{"formula": "(111) face of bare iridium", "case": "ordered monolayer of the carboxylic acid C8H8O2 (R-COOH → RCOO* + ½ H2, R = benzyl), 5.24 molecules per nm², 2 per cell", "xc": "rev-vdW-DF2", "remark": "not checked against measurements", "work function Φ of the uncoated substrate [eV]": 5.79}
{"formula": "(111) face of bare aluminum", "case": "ordered monolayer of the thiol C4H10S (R-SH → RS* + ½ H2, R = butyl), 4.15 molecules per nm², 2 per cell", "xc": "optB88-vdW on rev-vdW-DF2 geometries", "remark": "not checked against measurements; noisy by about 0.05 eV", "work function Φ of the uncoated substrate [eV]": 4.21}